Computed values

We ran r2SCAN+rVV10 on GaPSe₃S (P1, No. 1) (300 K) and found that its third-order force as a percentage of the second-order force for classical thermal displacements is 16, its four-phonon scattering as a percentage of all scattering of heat-carrying phonons is 10 and its coherence contribution to lattice thermal conductivity in percent is 1.

When BeCdGe2As4 (I-4) (at 300 K) is calculated with DFT-r2SCAN, the third-order force as a percentage of the second-order force for classical thermal displacements is 16, the four-phonon scattering as a percentage of all scattering of heat-carrying phonons is 10 and the coherence contribution to lattice thermal conductivity in percent is 0.00.

When La₂CoInO₆ (P2₁/c, No. 14) (300 K) is calculated with r2SCAN+U, the third-order force as a percentage of the second-order force for classical thermal displacements is 15, the four-phonon scattering as a percentage of all scattering of heat-carrying phonons is 6 and the coherence contribution to lattice thermal conductivity in percent is 10.

When NaBa₃TaS₆ (R-3c, No. 167) (600 K) is calculated with r2SCAN+rVV10, the third-order force as a percentage of the second-order force for classical thermal displacements is 27, the four-phonon scattering as a percentage of all scattering of heat-carrying phonons is 10 and the coherence contribution to lattice thermal conductivity in percent is 27.

We ran DFT-r2SCAN on Bi2Ga2Al2O9 (Pbam) (at 600 K) and found that its third-order force as a percentage of the second-order force for classical thermal displacements is 20, its four-phonon scattering as a percentage of all scattering of heat-carrying phonons is 10 and its coherence contribution to lattice thermal conductivity in percent is 19.

When orthorhombic perovskite TbScO₃ (600 K) is calculated with DFT-r2SCAN, the third-order force as a percentage of the second-order force for classical thermal displacements is 20, the four-phonon scattering as a percentage of all scattering of heat-carrying phonons is 26 and the coherence contribution to lattice thermal conductivity in percent is 33.

When In₂Se₅ (I4/m, No. 87) (600 K) is calculated with r2SCAN+rVV10, the third-order force as a percentage of the second-order force for classical thermal displacements is 26, the four-phonon scattering as a percentage of all scattering of heat-carrying phonons is 20 and the coherence contribution to lattice thermal conductivity in percent is 12.

When CrAsTe (P2₁3, No. 198) (300 K) is calculated with DFT-r2SCAN, the third-order force as a percentage of the second-order force for classical thermal displacements is 16, the four-phonon scattering as a percentage of all scattering of heat-carrying phonons is 4 and the coherence contribution to lattice thermal conductivity in percent is 1.

We ran DFT-r2SCAN on BaGe₆N₈ (Imm2, No. 44) (300 K) and found that its third-order force as a percentage of the second-order force for classical thermal displacements is 14, its four-phonon scattering as a percentage of all scattering of heat-carrying phonons is 10 and its coherence contribution to lattice thermal conductivity in percent is 3.

We ran DFT-r2SCAN on Mg₂GaSbO₆ (R3, No. 146) (600 K) and found that its third-order force as a percentage of the second-order force for classical thermal displacements is 20, its four-phonon scattering as a percentage of all scattering of heat-carrying phonons is 8 and its coherence contribution to lattice thermal conductivity in percent is 10.

We ran r2SCAN+rVV10 on CrP₂S₇ (C2, No. 5) (300 K) and found that its third-order force as a percentage of the second-order force for classical thermal displacements is 18, its four-phonon scattering as a percentage of all scattering of heat-carrying phonons is 34 and its coherence contribution to lattice thermal conductivity in percent is 19.

When Mg₂MnAl₃S₈ (R-3m, No. 166) (600 K) is calculated with DFT-r2SCAN, the third-order force as a percentage of the second-order force for classical thermal displacements is 25, the four-phonon scattering as a percentage of all scattering of heat-carrying phonons is 9 and the coherence contribution to lattice thermal conductivity in percent is 20.

We ran r2SCAN+rVV10 on antiperovskite Sr₃SnO (600 K) and found that its third-order force as a percentage of the second-order force for classical thermal displacements is 20, its four-phonon scattering as a percentage of all scattering of heat-carrying phonons is 20 and its coherence contribution to lattice thermal conductivity in percent is 10.

We ran DFT-r2SCAN on L12 TiAl₃ (300 K) and found that its third-order force as a percentage of the second-order force for classical thermal displacements is 13, its four-phonon scattering as a percentage of all scattering of heat-carrying phonons is 15 and its coherence contribution to lattice thermal conductivity in percent is 1.

We ran DFT-r2SCAN on Ca4IrO6 (R-3c) (at 600 K) and found that its third-order force as a percentage of the second-order force for classical thermal displacements is 22, its four-phonon scattering as a percentage of all scattering of heat-carrying phonons is 13 and its coherence contribution to lattice thermal conductivity in percent is 27.

When GaSb3(PO4)6 (R3) (at 300 K) is calculated with DFT-r2SCAN, the third-order force as a percentage of the second-order force for classical thermal displacements is 13, the four-phonon scattering as a percentage of all scattering of heat-carrying phonons is 28 and the coherence contribution to lattice thermal conductivity in percent is 23.

When CuSn2As3 (Cc) (at 300 K) is calculated with r2SCAN+rVV10, the third-order force as a percentage of the second-order force for classical thermal displacements is 19, the four-phonon scattering as a percentage of all scattering of heat-carrying phonons is 12 and the coherence contribution to lattice thermal conductivity in percent is 1.

When Na₄Ag₂AsP (Amm2, No. 38) (300 K) is calculated with DFT-r2SCAN, the third-order force as a percentage of the second-order force for classical thermal displacements is 24, the four-phonon scattering as a percentage of all scattering of heat-carrying phonons is 13 and the coherence contribution to lattice thermal conductivity in percent is 15.

When Ag2Cu2TeO6 (C2/m) (at 600 K) is calculated with DFT-r2SCAN, the third-order force as a percentage of the second-order force for classical thermal displacements is 24, the four-phonon scattering as a percentage of all scattering of heat-carrying phonons is 28 and the coherence contribution to lattice thermal conductivity in percent is 16.

We ran DFT-r2SCAN on La₂Pt₂O₇ (Fd-3m, No. 227) (600 K) and found that its third-order force as a percentage of the second-order force for classical thermal displacements is 19, its four-phonon scattering as a percentage of all scattering of heat-carrying phonons is 10 and its coherence contribution to lattice thermal conductivity in percent is 9.

When In2AlVO6 (R3) (at 300 K) is calculated with r2SCAN+U, the third-order force as a percentage of the second-order force for classical thermal displacements is 14, the four-phonon scattering as a percentage of all scattering of heat-carrying phonons is 4 and the coherence contribution to lattice thermal conductivity in percent is 5.

When Zn2GaSbO6 (R3) (at 300 K) is calculated with DFT-r2SCAN, the third-order force as a percentage of the second-order force for classical thermal displacements is 15, the four-phonon scattering as a percentage of all scattering of heat-carrying phonons is 12 and the coherence contribution to lattice thermal conductivity in percent is 7.

When PdSe6Br2 (P-1) (at 600 K) is calculated with r2SCAN+rVV10, the third-order force as a percentage of the second-order force for classical thermal displacements is 26, the four-phonon scattering as a percentage of all scattering of heat-carrying phonons is 18 and the coherence contribution to lattice thermal conductivity in percent is 19.

When Ca2CuZn2As3 (P63/mmc) (at 300 K) is calculated with DFT-r2SCAN, the third-order force as a percentage of the second-order force for classical thermal displacements is 24, the four-phonon scattering as a percentage of all scattering of heat-carrying phonons is 7 and the coherence contribution to lattice thermal conductivity in percent is 5.